Computed values

compound	symmetry	case	functional	median free path (heat carriers) [nm]	median speed (heat carriers) [km/s]	median lifetime (heat carriers) [ps]
Sr2Sb2O5	Pnma, no. 62	at 600 kelvin	r2SCAN	20	2.2	7.4